First-principles data

compound  system  method  remark  result
the gas-phase reaction Ru(Me-amd)2 + H2O → Ru(OH)(Me-amd) + HMe-amd  Me-amd: N,N'-dimethylacetamidinato  transition-state theory on r2SCAN-D4//PBE0-D3(BJ)  not checked against measurements; the saddle lies below the separated products; the barrier from the reactants' complex may be much higher  log10 of the rate per molecule in s⁻¹ under 100 Pa of the co-reactant (300 °C) -1.2; log10 of the rate per molecule in s⁻¹ under 100 Pa of the co-reactant (400 °C) 0.4
gas-phase reaction NiCl2 + NH3 → NiCl(NH2) + HCl  -  transition-state theory on CCSD(T)//PBE0-D3(BJ)  not checked against measurements; the saddle lies below the separated products; the program warned about an electronic state; a large T1 diagnostic; the barrier from the reactants' complex may be much higher  log10 of the rate per molecule in s⁻¹ under 100 Pa of the co-reactant (200 °C) -3.3; log10 of the rate per molecule in s⁻¹ under 100 Pa of the co-reactant (300 °C) -1.9; log10 of the rate per molecule in s⁻¹ under 100 Pa of the co-reactant (400 °C) -0.9
gas-phase reaction Co(Me-amd)3 + H2O → Co(OH)(Me-amd)2 + HMe-amd  Me-amd: N,N'-dimethylacetamidinato  transition-state theory on ωB97M-V//PBE0-D3(BJ)  not checked against measurements; the saddle lies below the separated products; the products need a change of spin; the barrier from the reactants' complex may be much higher  log10 of the rate per molecule in s⁻¹ under 100 Pa of the co-reactant (200 °C) -2.5; log10 of the rate per molecule in s⁻¹ under 100 Pa of the co-reactant (300 °C) -1.5; log10 of the rate per molecule in s⁻¹ under 100 Pa of the co-reactant (400 °C) -0.8